Simulation summary

With HSE06, we obtain for monoclinic Na5BiF8 (space group C2/m) (lattice parameters set to Ag5BiF8 values) a calculated band gap of 6.0 eV.
Calculations on hexagonal Ga5C3N (space group P63mc) with PBEsol yield a hole mass (harmonic mean over directions) of 0.434 m_e, a shear modulus (Hill average) of 101.1 GPa, a Young's modulus (Hill average) of 248.5 GPa, an elastic constant C11 of 321.1 GPa and an elastic constant C12 of 110.8 GPa.
With PBEsol, we obtain for Sn4SiGe3 (space group Cm) (+1% uniaxial strain along [001]) a volume of 28 Å³/atom.
Calculations on trigonal ordered PbBe2S1.5Se1.5 (space group P3m1) with PET-MAD-S 1.6 (machine-learned potential) yield an elastic constant C11 of 104.9 GPa, an elastic constant C12 of 30.77 GPa, an elastic constant C13 of 26.95 GPa, an elastic constant C33 of 98.39 GPa and an elastic constant C44 of -39.91 GPa.
Calculations on tetragonal SrLu2S2H4 (space group I4/mmm) with r²SCAN0 yield a calculated band gap of 2.1 eV.
With PET-OMat-S (machine-learned potential), we obtain for RbCdCl3 (space group P63/mmc) (+1.5% biaxial strain in the (10-10) plane) an energy relative to the unstrained cell of 1.209 meV/atom and a mean in-plane stress, positive in tension of 0.404 GPa.
With PET-OMat-S (machine-learned potential), we obtain for rhombohedral ordered In0.2Ga0.8Sb0.4As0.6 (space group R3m) an energy of formation of -0.2 eV/atom.
Calculations on cubic Ra2MgSeO6 (space group Fm-3m) with HSE06 yield a Poisson's ratio (Hill average) of 0.299, a longitudinal speed of sound in a polycrystal of 4.921 km/s, a transverse speed of sound in a polycrystal of 2.635 km/s and an elastic Debye temperature of 370.0 K.
Calculations on trigonal TaSnSSe3 (space group P3m1) with r²SCAN+D3(BJ)-ATM yield an energy of formation of -0.7 eV/atom.
With PBEsol, we obtain for LaGaAl (space group P63/mmc) a bulk modulus of 70 GPa.
With LDA, we obtain for tetragonal Co2ZrGe2 (space group I4/mmm) (under biaxial strain of -1.6% in the (110) plane) a calculated band gap of 0.0 eV.
Calculations on lithium niobate-type TiFeO3 with r2SCAN yield an energy of formation of -2.5 eV/atom. In the lab, TiFeO3 (ilmenite, R-3) shows a formation enthalpy of -1239 kJ/mol (298 K).
With HSE06, we obtain for cubic dimagnesium carbide (space group Fm-3m) (under biaxial strain of +3% in the (001) plane) a calculated band gap of 1.2 eV.
With PBEsol+DMFT, we obtain for chi-WCo3 (under biaxial strain of +1.5% in the (10-10) plane) a largest lasting moment of a d shell in the paramagnet of 0.255 μB, a largest instantaneous moment of a d shell of 1.474 μB and a mass enhancement of the quasiparticles of 1.547.
Calculations on AgHg2InTe4 (space group I-42m) with HSE06 yield an energy of formation of -0.3 eV/atom.
With HSE06, we obtain for monoclinic LiLu2RuO6 (space group P21/c) (lattice parameters set to LiLa2RuO6 values) a net moment of 0.3 μB/atom.